Calculated properties

| Crystal | System | Theory | Remark | Encounter complex energy relative to the infinitely separated molecule and glass [eV] |
|---|---|---|---|---|
| amorphous organosilicate dielectric (SiCOH) averaging 0.67 methyl groups per silicon atom (simulated as Si27C18O45H54) | reaction Si-CH3 + CH3OH → Si-OCH3 + CH4 of one molecule with one Si-CH3 bond, site selected as typical, Si–C distance 1.83 Å, first shell of 3 O and 1 C for the attacked Si, 3 H and 1 Si for the leaving C, Si–C–neighbor angles 108°, 111°, 113° | r²SCAN+rVV10 | not checked against measurements; the glass is a bond-switching model | -0.09 |